First-principles data

GFN1-xTB (tight binding) gives In6SbAs4P (Cm) a cell volume per atom of 28.7 Å³ per atom.